Ti4Cd3 (I4/mmm); PBEsol; magnetic moment per atom: 0.00 μ_B/atom
Sc4FeAl3 (Im-3m); r2SCAN; magnetic moment per atom: 0.07 μ_B/atom